Calculated properties

With DD-r2SCANH, we obtain for BiCsSSe (R3m, No. 160) ((0001) in-plane biaxial strain of -1.6%) a calculated VBM–CBM gap of 2.2 eV.

With v2-sregTM, we obtain for Ca2Pd2Sn3Ge (calcium palladium tin germanide) (Cm, No. 8) a calculated VBM–CBM gap of 0.0 eV.